DFT results

Q: What does DFT-HSE06 give for Cs4Ag2VPS8 in P1?
A: The net magnetic moment is 0.00 μB per atom.

Q: What does DFT-r2SCAN give for Ga2RhV in Fm-3m?
A: The net magnetic moment is 0.67 μB per atom.

Task: estimate the r2SCAN+rVV10 result for thallium lead iodide in Cmcm.
Answer: net magnetic moment 0.00 μB per atom

Task: estimate the DFT-r2SCAN result for PtCdIn2 in Cmcm.
Answer: net magnetic moment 0.00 μB per atom

Q: What does r2SCAN+rVV10 give for Nb2S5 in P21/m?
A: The net magnetic moment is 0.00 μB per atom.

Q: What does r2SCAN+rVV10 give for HfAg2GeO5 in P21/c?
A: The net magnetic moment is 0.00 μB per atom.

Q: What does DFT-r2SCAN give for CuBa4N3 in P2/m?
A: The net magnetic moment is 0.02 μB per atom.

Task: estimate the r2SCAN+U result for nickel gallate in Imma.
Answer: net magnetic moment 0.00 μB per atom

Task: estimate the DFT-r2SCAN result for Co4Mn3Ge in I4/mmm.
Answer: net magnetic moment 1.63 μB per atom

Q: What does DFT-r2SCAN give for vanadyl molybdate in P4/n?
A: The net magnetic moment is 0.00 μB per atom.

Q: What does DFT-HSE06 give for La2AgTiO6 in P21/c?
A: The net magnetic moment is 0.00 μB per atom.

Task: estimate the r2SCAN+rVV10 result for Zr3O7 in Immm.
Answer: net magnetic moment 0.00 μB per atom